Calculated properties

* O1-NiO$_2$, free-standing 2D crystal, 3 layers thick: vdW-DF ionization energy 8.29 eV
* Ge$_3$Si (P$\bar{4}$m2), neutral Ge vacancy defect (next to 2 Ge and 2 Si), in the germanium-rich limit, using a cell of 32 atoms: MACE-MPA-0 (machine-learned potential) defect formation energy 2.25 eV